At the PBEsol on r2SCAN+rVV10 geometries level, a w-Al0.67Sc0.33N(0001) capacitor (Mo(110) electrodes, shorted, V = 0) (8 cation planes thick, ordered alloy with zigzag chains of the rarer cation, bcc Mo strained to fit the film, abrupt single-domain model, with Pt in place of the metal of the electrode's first plane at its top interface, polarized away from the top interface) (remark: not checked against measurements; an electrode reconstructed) shows an electric field across the film thickness (negative when opposing the polarisation) of -2.8 MV/cm.